We ran r2SCAN+rVV10 on the reaction Si-H + H2S → Si-SH + H2 of one molecule with one Si-H bond in amorphous SiCN:H dielectric whose H atomic fraction is 39% (represented by Si₃₆N₂₂C₂₈H₅₄) (at one 1.5 Å bond picked as typical, with the attacked Si bonded to 1 H, 1 N and 2 C, and the leaving H to 1 Si) (remark: not checked against measurements; the glass is a bond-switching model) and found that its energy of the molecule beside the bond before it reacts (relative to the free gas and the empty glass) is -0.46 eV.